HSE06 gives Li6CoBr8 in Fm-3m, no. 225 a calculated smallest valence-to-conduction band separation at the same k-point of 3.83 eV.
r²SCAN+rVV10 predicts that C10H13O11Pr in P-1, no. 2 has an intralayer electron effective mass of 3.1 m_e, a m_e* (DOS) of 2.8 m_e, an effective density of states at the conduction band edge at 300 K of 1.2e+20 cm^-3, an energy separation between the two lowest conduction bands of 0.28 eV, a hole effective mass m_h* of 14 m_e and an intralayer hole effective mass of 10 m_e.
r²SCAN+U predicts that cubic MnZrF6 in Fm-3m has a formation energy per atom of -3.64 eV atom⁻¹.
r²SCAN+rVV10 predicts that Ga3ZrCl7 in Cm has an electron effective mass m* of 3.90 m_e.
r2SCAN gives SrPdPtGe2 in P4/nmm, no. 129 (remark: metallic, and in good metals electrons carry most of the heat) a Pugh's ratio B/G of 2.96, a v_l of 4.12 km s⁻¹, a transverse sound velocity of 1.99 km s⁻¹, an average speed of sound of 2.23 km s⁻¹, a T_Debye of 246 K and a minimal lattice thermal conductivity (k_min) of 0.62 W/(m K).
r²SCAN+rVV10 shifted to the HSE06 gap predicts that MgHBr in Pbca, no. 61 has a long-wavelength index of refraction of 1.85, a high-frequency relative permittivity of 3.42, a refractive index at a wavelength of 589 nm of 1.89, an optical anisotropy Δn in the long-wavelength limit of 0.020, a birefringence value (Δn) at λ = 589 nm of 0.022 and a constringence of 31.
r2SCAN predicts that Sc4Cu3Ga in R-3m has an interband ε_2 at 3 eV of 9.8 and an interband ε_2 at 5 eV of 11.
r2SCAN gives Ba3Ga4Ge2 in C2/m a reflectivity for light of wavelength 450 nm of 41 %, a reflectivity for light of wavelength 550 nm of 42 %, a reflectivity for light of wavelength 633 nm of 45 % and a reflectivity for light of wavelength 650 nm of 45 %.
r²SCAN+U predicts that MnSnO4 in I-4m2 has an incompressibility of 171 GPa.
HSE06 predicts that C10H10N4O8U in P-1, no. 2 has a calculated bandgap energy of 4.06 eV.
r2SCAN predicts that BaNb7O9 in P4/mmm has an electronic density of states at the Fermi level N(E_F) of 0.21 per eV per atom.
r2SCAN gives Nb6Co16Si7 G phase a volume of 12.0 A^3/atom.
r2SCAN predicts that Mg3TiZn8 in P3m1, no. 156 has a plasma energy ħω_p of 2.63 eV, a v_F,rms of 3.38 ×10⁵ m/s, a figure of merit ρ_0λ of 26.2 ×10⁻¹⁶ Ω m², a minimum plasma energy ħω_p of 2.04 eV, a largest principal value of ω_p of 2.88 eV and a resistivity–mean free path product along the best axis of 22.3 ×10⁻¹⁶ Ω m².
r2SCAN predicts that MoNi9Ge2 in P4/mmm, no. 123 has an interband ε_2 at 3 eV of 15 and an interband ε_2 at 5 eV of 8.0.
HSE06 predicts that NaNb3Cl8 in R-3m, no. 166 has a calculated smallest valence-to-conduction band separation at the same k-point of 1.77 eV.
r2SCAN gives LiZr2(AsO4)3 in R-3c, no. 167 a m* of holes parallel to the (001) plane of 1.9 m_e and a hole effective mass along the c axis of 8.1 m_e.